Computed values

NiRuF6 (space group P312), -3% uniaxial strain along [1-100] / OFR2 / density of states within about 0.2 eV of the Fermi level 0.595 states/eV per atom / spin polarisation near the Fermi level -99.99 % / largest spin moment on one atom 1.709 μB
TiIr2Ge (space group Fm-3m) / optB88-vdW+SOC / density of states within about 0.2 eV of the Fermi level 1.336 states/eV per atom
Pb2RuTaO6 (space group P4/mmm, no. 123), -2% biaxial strain in the (110) plane / AM05 / density of states within about 0.2 eV of the Fermi level 0.397 states/eV per atom / spin polarisation near the Fermi level -15.41 % / largest spin moment on one atom 0.433 μB
NbWMo2Rh2 (space group Imm2, no. 44) / HSEsol / density of states within about 0.2 eV of the Fermi level 0.594 states/eV per atom